Calculated properties

Mo(211) (bcc) + 8.2 at./nm² N (random deposition + anneal), mean of 2 samples, 146 Å² surface cell
functional: LAK + Boltzmann transport
remark: the same calculation in r2SCAN missed its lab check
diffuseness 1 - p of electron scattering (share of drift momentum lost, 0 if specular): 0.756
added resistivity times thickness per surface of a thick film (averaged over current directions): 8.97 μΩ cm nm
added resistivity times thickness per surface of a thick film (current along [1-1-1]): 7.90 μΩ cm nm
added resistivity times thickness per surface of a thick film (current along [01-1]): 10.03 μΩ cm nm